compound, method, remark, result
Cu-for-N substitution in a suspended h-BN monolayer, r2SCAN+rVV10, -, preferred charge state when the Fermi level lies at the middle of the band gap 0.00 e
an adatom of Co on free-standing monolayer 2H-MoSe2, dielectric-dependent range-separated hybrid r2SCAN, -, preferred charge state when the Fermi level lies at the middle of the band gap 1 e; upper limit of the stable charge-state range 1 e; lowest thermodynamically stable charge state 0.00 e
Ta on W's site beside a vacancy of S in free-standing monolayer 2H-WS2, r2SCAN+rVV10, -, preferred charge state when the Fermi level lies at the middle of the band gap -1 e
Hf on Mo's site in free-standing monolayer 2H-MoS2, dielectric-dependent range-separated hybrid r2SCAN, -, preferred charge state when the Fermi level lies at the middle of the band gap -1 e; upper limit of the stable charge-state range 1 e; lowest thermodynamically stable charge state -2 e
an adatom of Y on free-standing monolayer 2H-MoTe2, dielectric-dependent range-separated hybrid r2SCAN, a further charge may be stable, preferred charge state when the Fermi level lies at the middle of the band gap 1 e; upper limit of the stable charge-state range 2 e; lowest thermodynamically stable charge state -1 e
Se atom at an interstitial site inside a suspended 2H-WSe2 monolayer, HSE, -, preferred charge state when the Fermi level lies at the middle of the band gap 0.00 e; upper limit of the stable charge-state range 1 e; lowest thermodynamically stable charge state -1 e
substitutional Ti on the Zr site in freestanding 1T-ZrSe2 monolayer, dielectric-dependent range-separated hybrid r2SCAN, -, preferred charge state when the Fermi level lies at the middle of the band gap 0.00 e; upper limit of the stable charge-state range 0.00 e; lowest thermodynamically stable charge state -1 e
an adatom of Cu on free-standing monolayer InSe, HSE, -, preferred charge state when the Fermi level lies at the middle of the band gap 1 e; upper limit of the stable charge-state range 1 e; lowest thermodynamically stable charge state -1 e
single H adatom on a freestanding 1T-PtSe2 monolayer, r2SCAN+rVV10, -, preferred charge state when the Fermi level lies at the middle of the band gap 0.00 e
a vacancy of S in free-standing monolayer GeS (puckered), r2SCAN+rVV10, -, preferred charge state when the Fermi level lies at the middle of the band gap 0.00 e
an adatom of F on free-standing monolayer SnS (puckered), rev-vdW-DF2, -, preferred charge state when the Fermi level lies at the middle of the band gap -1 e
single Li adatom on a freestanding 1T-SnS2 monolayer, dielectric-dependent range-separated hybrid r2SCAN, -, preferred charge state when the Fermi level lies at the middle of the band gap 1 e; upper limit of the stable charge-state range 1 e; lowest thermodynamically stable charge state -1 e
Sn on Hf's site in free-standing monolayer 1T-HfS2, rev-vdW-DF2, -, preferred charge state when the Fermi level lies at the middle of the band gap 0.00 e
Cl on an outer site of N in free-standing monolayer MoSi2N4, r2SCAN+rVV10, -, preferred charge state when the Fermi level lies at the middle of the band gap 0.00 e